Simulation summary

We ran r2SCAN+U on double perovskite Ba2MgMoO6 and found that its shear elastic modulus is 82 GPa and its Young's modulus is 204 GPa. When AgLaOTe in P4/nmm is calculated with HSE06, the calculated VBM–CBM gap is 2.4 eV. We ran derived from a calculation of effective masses (r2SCAN on HSE06+D3's structure, without spin-orbit coupling) on InTeI in Pca21 and found that its average in-plane electron effective mass (r2SCAN) is 0.65 m_0. We ran r2SCAN on Mg3ZnO4 in Pmn21 and found that its ΔHf is -2.6 eV atom⁻¹. We ran PBEsol on Pt2InSb in P-6m2 and found that its square-wire resistivity ρ (w = 8 nm, T = 300 K) is 16.4 μΩ cm. When WOBr4 in I4 is calculated with r2SCAN+rVV10, the calculated EP at the smallest direct gap is 1.57 eV. When RbTaOCl4 in P4 is calculated with HSE06, the calculated smallest direct band-gap energy Eg,dir is 4.45 eV and the calculated energy gap including spin-orbit interaction is 4.19 eV. We ran HSE06 on LiAlF4 in Cmc21 and found that its calculated smallest direct band-gap energy Eg,dir is 9.72 eV.